Calculations on the band of the bend of OH bonded to Si (mixed with the Si-O stretch of OH bonded to Si; motion of the slab's own bonds; the 2nd highest in wavenumber of 3 such; one mode per cell) at the reacting site before the step O-H* + O-Si(nPr)Cl2* → (O)2Si(nPr)Cl* + HCl (earlier: Si(nPr)Cl3 binds at O-H and loses Cl as HCl) on amorphous SiO2 surface model (OH coverage = 4.1 nm⁻²) (cell area 1.5 nm²) with r²SCAN+rVV10 (remark: one small patch, and a learned potential made the glass) yield a weight of the assigned motion in the band of 47 %.